Simulation summary

Q: What does HISS give for an O monovacancy near the interface of Al2O3-capped, In-terminated InP(001) (5.8 Å into the amorphous Al2O3 from interface 2, the lower cation-terminated (001) face of InP against Al2O3, at a site bonded to 3 Al) (remark: one site in one model; a nearby site is lower; a lower state of another sort isn't counted; not converged with the cell's size; a lower structure may be missing; the same calculation in HSE06 missed its lab check)?
A: The trap energy ET − EV for the +2/+1 transition, with respect to the InP valence band is 1.34 eV.